First-principles data

Al2BaPdPt (P4/nmm, No. 129); r²SCAN; EFG Vzz (Pt): -11.6 ×10²¹ V/m²; platinum electric field gradient (EFG) asymmetry parameter: 0.00
CaSb2Te4 (R-3m, No. 166), holes in the valence band; HSE06 with spin–orbit coupling; peak τ-scaled power factor σS²/τ at 900 K under the constraint abs(S) ≥ 100 μV K⁻¹: 13 ×10¹⁰ W/(m K² s)
InPtRhZn (Pmmm, No. 47); r²SCAN; EFG Vzz (Pt): 20.6 ×10²¹ V/m²; platinum electric field gradient (EFG) asymmetry parameter: 0.19
Fe4PtRh5 (P4/mmm, No. 123); r²SCAN; EFG Vzz (Pt): -3.25 ×10²¹ V/m²; platinum electric field gradient (EFG) asymmetry parameter: 0.00
Ca2FePt2 (Immm, No. 71); r2SCAN with spin–orbit coupling; m_orb(Fe) for M ∥ c: 0.017 μ_B; μ_orb of Fe (spins ∥ a): 0.047 μ_B
CCr2Ir (R3m, No. 160); r2SCAN with spin–orbit coupling; orbital magnetic moment of iridium with spins along [1 0.50 −0.08]: 0.031 μ_B; orbital magnetic moment of iridium with spins along the b axis: 0.014 μ_B
Sc4Sn (Imma, No. 74); r²SCAN; TC: 296 K; Curie-Weiss temperature θCW: 591 K
CaIrO6Zr (P-31c, No. 163); r²SCAN; net spin moment: 0.00 Bohr magnetons per atom